DFT results

According to r2SCAN molecular dynamics, one impact of a neutral 14 eV Ar atom on (0001) face of graphite (incident at 45° from the normal, on a line that passes 1.26 Å from C at the top and 0.43 Å from C at the top, slab at 0 K, depths below the host's highest atom, negative above it) (remark: one trajectory, not a mean) has a kinetic energy of the projectile (at 1.3 fs) of 14.03 eV, a kinetic energy of the projectile (at 9.2 fs) of 13.92 eV, a kinetic energy of the projectile (at 17.2 fs) of 13.22 eV, a kinetic energy of the projectile (at 25.6 fs) of 10.90 eV, a kinetic energy of the projectile (at 33.1 fs) of 8.03 eV and a kinetic energy of the projectile (at 35.2 fs) of 7.42 eV.
At the rev-vdW-DF2 level, the band of the bend of NH bonded to three Al (the higher in wavenumber of 2 such; one mode per cell) at the reacting site before the step N-H* + Hf(NEtMe)4 → N-Hf(NEtMe)3* + HNEtMe on (10-10) surface of AlN with one NH2 group bonded to each outermost aluminum and one hydrogen atom to each outermost nitrogen (0.9 nm² cell) shows a harmonic wavenumber of 990 cm-1.